Computed values

At the r2SCAN with half a core hole level, an O atom (neighbours Ga at 1.84 Å (which has 4 O), Ga at 1.88 Å (4 O), Zn at 1.98 Å (4 O); 3.63 Å from the defect) at an O vacancy (charge 0; the missing O was bonded to 2 Ga and 1 Zn; nearest metals Ga at 1.3 Å, Ga at 1.3 Å, Zn at 3.0 Å, Zn at 3.0 Å and Zn at 3.5 Å) in amorphous mixed oxide of indium, gallium and zinc in the atomic proportions 1:3:6 (remark: such values missed their lab check; a learned potential made the glass; includes a lasting rearrangement of the glass) shows a shift of the onset of the O K-edge absorption (relative to the same atom without the defect) of -0.60 eV and a shift of the centroid of the O K-edge absorption (relative to the same atom without the defect) of 0.00 eV. According to PBEsol, phosphorus on the aluminum sublattice at the (113)[1$\bar{1}$0] symmetric tilt CSL boundary (Σ = 11) in the L1_2 phase of Al$_3$Sc (1 solute atom per 1.11 nm²) (remark: not checked against measurements) has a Rice-Wang change in the work of separation per solute atom (negative if embrittling) (solute at its most stable site on either fracture surface) of -0.86 eV. According to PBE0-D3(BJ)//ωB97X-D3(BJ), the gas-phase ligand-exchange reaction RhCl₃ + BH₃ → RhHCl₂ + BH₂Cl (remark: not checked against measurements; a ground state's spin is unsure; part of the path wasn't followed, so the barrier may be higher) has a transition-state enthalpy at 298 K (relative to the separated reactants, triplet path) of -87.7 kJ/mol. According to LAK on r2SCAN geometries, an O atom (neighbours Ga at 1.84 Å (which has 4 O), In at 2.11 Å (5 O), In at 2.21 Å (6 O); 2.57 Å from the defect) at an O vacancy (charge 0; the missing O was bonded to 2 In and 2 Ga; nearest metals Ga at 1.8 Å, In at 1.9 Å, Ga at 2.2 Å, In at 2.7 Å and Ga at 3.3 Å) in indium gallium oxide (amorphous, 3 In per 1 Ga) (remark: such values missed their lab check; a learned potential made the glass; it may ionize in a larger cell) has a quadrupole coupling C_Q of ¹⁷O of 4.94 MHz and a field-gradient asymmetry η of 0.15. According to r2SCAN+rVV10, Pt(111) with adsorbed B$_2$H$_6$ and no other surface species or termination layer (coverage 0.94 per nm², reacted: split into B2H3 (on Pt) and 3 × H (on Pt), 4 B-H bonds opened) has a net Bader charge on the adsorbate's original atoms of 0.61 e and a work function change on adsorption of -0.36 eV. According to transition-state theory on rev-vdW-DF2//r2SCAN+rVV10 (no better than guessing on published processes), the initial uptake of bis(ethylcyclopentadienyl)ruthenium after the inhibitor thiophene (100 Pa; a layer with a one-molecule gap in each cell wherever it stays) on bare TiN(100) versus amorphous Si3N4 with 4.3 NH2 and 4.3 NH per nm² (precursor at 10 Pa) (remark: this method missed its lab check on sticking probabilities; first steps on ideal surfaces, not a film's selectivity; one patch of a glass that a learned potential made; the limits are for a further step that takes 1 s or no time; the slab has a lower form; this approach missed its lab check on selectivity) has a lower limit of log10 of the uptake rate on TiN(100) over that on Si3N4 (150 °C) of 14.8, a lower limit of log10 of the uptake rate on TiN(100) over that on Si3N4 (250 °C) of 12.1, a lower limit of log10 of the uptake rate on TiN(100) over that on Si3N4 (350 °C) of 10.2, a upper limit of log10 of the uptake rate on TiN(100) over that on Si3N4 (150 °C) of 18.7, a upper limit of log10 of the uptake rate on TiN(100) over that on Si3N4 (250 °C) of 15.2 and a upper limit of log10 of the uptake rate on TiN(100) over that on Si3N4 (350 °C) of 12.9. At the r2SCAN-D4//ωB97X-D3(BJ) level, gaseous Zn(NEt2)⁺ (triplet, cation of: (diethylamido)zinc) (remark: the singlet is spin-contaminated, so the true gap is probably about twice this; the ion is at best metastable) shows an electronic energy of the singlet relative to the triplet of 0.05 eV. According to PBE0-D3(BJ)/SMD//B3LYP-D4 with 12 explicit outer waters, the aqueous equilibrium [Ru(H2O)6]³⁺ + C6H5N3 ⇌ [Ru(C6H5N3)(H2O)5]³⁺ + H2O (ligand, in any protonation state: benzotriazole) (remark: the same calculation in ωB97M-V/SMD missed its lab check; the method's mean absolute error on like measurements is 2.2 log units; a structure keeps a stray imaginary mode) has a log10 of the binding constant at 25 °C of 4.5. At the optB88-vdW//r2SCAN+rVV10 level, trimethylaluminium adsorbed on a full inhibitor layer of butanethiol (bound by BuSH → C4H9S* + ½ H2; 6.1 per nm²) on bare (111) face of copper (simulation cell cross-section 1.48 nm²) (remark: not checked against measurements) shows a molecular adsorption energy (negative if bound) of -0.46 eV. At the B2GP-PLYP-D3(BJ)//ωB97X-D3(BJ) level, the gas-phase reaction e + GeCl$_3$(OCH$_2$CF$_3$) → GeCl$_3$ + OCH$_2$CF$_3$⁺ + 2e with rearrangement of the cation (remark: not checked against measurements) shows a thermochemical threshold energy at 0 K of 11.53 eV. At the r2SCAN+rVV10 level, the band of the Si-O stretch of OH bonded to Si (mixed with the motion of the slab's own bonds; bend of OH bonded to Si; one mode per cell) at the reacting site before the step O-HfCl3* + NH3 → O-HfCl2(NH2)* + HCl (earlier: HfCl4 binds at O-H and loses Cl as HCl) on α-cristobalite SiO2(101) with 4.9 single silanols per nm² (1.6 nm² cell) shows a mean length of the stretching bonds of 1.619 Å, a Cartesian force constant between the bond's two atoms (along the bond) of 27.7 eV/Å² and a share of the named motion in the band of 47 %. At the ωB97X-D3(BJ) level, gaseous CoF(CO)⁻ (doublet, anion of: carbonylfluorocobalt) shows a Hirshfeld charge on the Co atom of -0.15 e, a Hirshfeld charge on the F atom of -0.44 e, a Hirshfeld charge on the carbonyl ligand of -0.41 e, a Hirshfeld spin population on the Co atom of 1.38, a Hirshfeld spin population on the F atom of 0.02 and a Hirshfeld spin population on the carbonyl ligand of -0.41. At the ωB97M-V//ωB97X-D3(BJ) level, the gas-phase dissociative electron attachment e⁻ + MoBr(CO)2 → MoBr(CO)⁻ + CO (remark: not checked against measurements; a ground state's spin is unsure) shows a thermochemical threshold energy at 0 K of -0.22 eV. According to r2SCAN+rVV10, the reaction O-H* + MoCl5 → O-MoCl4* + HCl at a full inhibitor layer of CF3C2H4SH (bound by CF3C2H4SH + OH* → C3H4SF3* + H2O; 2.7 per nm²), less one molecule per cell, on a-Al$_2$O$_3$ with an OH site density of 7.2 sites/nm² (simulation cell cross-section 1.11 nm²) (remark: not checked against measurements; one patch of a glass that a learned potential made; the slab has a lower form) has a reaction energy (from the separated reactants to the adsorbed products) of -1.05 eV and a reaction energy (from the separated reactants to the separated products) of -0.65 eV. According to r2SCAN+rVV10, Si$_3$N$_4$(10$\bar{1}$0) (β phase, clean surface + 2.3 adsorbed HCl per nm²) (1.32 nm^2 surface supercell) (remark: a rebuilt layer, which a real surface needn't reach; from a provisional projection) has a mean Cl-Si ICOHP (added Cl bonded to 1 Si) of -7.80 eV and a mean Cl-Si bond order ICOBI (added Cl bonded to 1 Si) of 0.88. At the HSE06 level, Td-tantalum iridium telluride (r2SCAN-optimized geometry with lattice parameters a < b < c) (remark: without dispersion, so weakly bound layers or chains may lie too far apart; its Fermi surface is small, so slight doping could change this greatly; this method found a gap on its coarse mesh, which may be false) shows a mean Fermi velocity of 3.39 ×10⁵ m/s. According to vdW-DF2, Ru(0001) with adsorbed SiH$_3$ and no other surface species or termination layer (0.99 intact molecules per nm²) (remark: the same calculation in r2SCAN+rVV10 missed its lab check; at best metastable, as a reacted form is lower in r2SCAN+rVV10) has an adsorption energy (negative if bound) of -2.21 eV. According to r2SCAN+rVV10, one W atom on free-standing single-layer trigonal-prismatic (1H) MoS$_2$ with one top-face S vacancy, at 2% biaxial tensile strain (adsorption geometry, approach from the underside) (remark: this method missed its lab check) has a height above the sheet's mid-plane of -1.57 Å. At the CCSD(T)//ωB97X-D3(BJ) level, the gas-phase dissociative electron attachment e⁻ + NEtMe2 → NMe2 + C2H5⁻ (parent molecule: ethyldimethylamine) (remark: not checked against measurements) shows a thermochemical threshold energy at 0 K of 3.53 eV. At the RPBE on r2SCAN geometries level, 1/6[11$\bar{2}$](111) slip in rhodium (space group Fm$\bar{3}$m) (ε$_{xx}$ = ε$_{yy}$ = −2%, with x and y in the plane) (remark: not checked against measurements) shows a unstable stacking fault energy (relaxed only along the normal) of 436 mJ/m² and a fault energy after the whole slip (relaxed only along the normal) of 208 mJ/m². At the transition-state theory on HSE06-D3(BJ)//r2SCAN+rVV10 level, the reaction H* + H* → H2(g) (recombinative desorption; both atoms leave one Ge atom) with both atoms from the first of two neighbouring top atoms that aren't dimerised (GeH-H and GeH-H) on H-covered Ge(001)-2×1, strained by +1.5% in its plane (2.64 nm² cell) (remark: r2SCAN+rVV10 missed its lab check on barriers) shows a log10 of the rate constant of crossing the barrier in s⁻¹ (300 °C) of -1.0, a log10 of the rate constant of crossing the barrier in s⁻¹ (400 °C) of 1.2 and a log10 of the rate constant of crossing the barrier in s⁻¹ (500 °C) of 2.8. According to HSE06, a single hydrogen atom adsorbed on a suspended MoSi$_2$N$_4$ monolayer has a most stable charge with Fermi level in mid gap of 1 e, a highest stable charge of 1 e and a lowest stable charge of -1 e. According to scalar-relativistic r2SCAN, a homonuclear pair of neutral iridium atoms in isolation (vs. E$_{cm}$, classical scattering on the repulsive part of V(r), lowest state found) (remark: not checked against measurements) has a momentum-transfer cross section (at 100 eV) of 5.24 Å², a momentum-transfer cross section (at 300 eV) of 3.64 Å², a momentum-transfer cross section (at 1000 eV) of 2.23 Å² and a momentum-transfer cross section (at 3000 eV) of 1.32 Å². At the rev-vdW-DF2//r2SCAN+rVV10 level, I adsorbed on clean Ir(111), coverage 1.3 nm⁻² (0.76 nm^2 surface supercell) (remark: r2SCAN+rVV10 missed its lab check on level shifts) shows a work function of 5.00 eV and a change in work function from the unmodified surface of -0.77 eV.